compound	space group	method	nearest neighbours (P–O) [Å]	nearest neighbours (Pt–O) [Å]	nearest neighbours (Sr–O) [Å]
monoclinic SrPt(PO₄)₂	C2/c	DFT (r2SCAN)	1.51	1.97	2.59